First-principles data

Crystal	Case	Theory	Remark	Shortest Si–Ni bond [angstrom]	Longest Si–Ni bond [angstrom]	Silicon–silicon bond length [angstrom]	Length of the Si-N bond to the adsorbed species [angstrom]	d(Si–Si) to the adsorbate [angstrom]
clean NiSi(010) (Pnma setting, b the shortest axis)	surface Si atom (bonded to 4 Ni and Si, and to N and Si of the adsorbate; 0.1 Å above the adsorbate-free surface's top heavy atom) beside intact adsorbed SiH3(NiPr2), coverage 0.89 per nm²	r2SCAN+rVV10	the thin slab distorts; the surface is metastable, as it has a lower form	2.32	2.54	2.49	2.17	2.62